DFT results

DFT (PBEsol) run on La2YNi9 [R-3m, No. 166], applied [0001]–[1-100] shear of +3.38% finished: mean density of states in a window of roughly ±0.4 eV centred on E_F = 0.963 states/eV per atom, strain energy = 2.481 meV atom⁻¹, shear stress = 1.628 GPa
DFT (PBEsol) run on Y2NOCl [P3m1, No. 156] finished: polycrystalline shear modulus in the Voigt-Reuss-Hill approximation = 38.49 GPa, Hill-averaged Young's modulus = 100.3 GPa, stiffness matrix element C11 = 175.1 GPa, stiffness matrix element C12 = 99.14 GPa, stiffness matrix element C13 = 39.02 GPa
MACE-MPA-0 (machine-learned potential) run on TaHf2Cr4Mo [Pmmm] finished: incompressibility = 148 GPa
SG4 run on C8H20Cl4Se2Sn [P21/c, No. 14] finished: electron effective mass m* = 1.72 m0